First-principles data

RbAgZnSe2 [Cmme] by PET-MAD-S 1.6 (machine-learned potential) -> bulk modulus 21 GPa
TiRuZnSn [I-4m2] by PET-OMAD-S (machine-learned potential) -> bulk modulus 153 GPa
trigonal Ti2S [No. 164] by PET-OMAD-S (machine-learned potential) -> bulk modulus 123 GPa
monoclinic Y6AlGaSe4 [No. 12] by PBEsol -> bulk modulus 74 GPa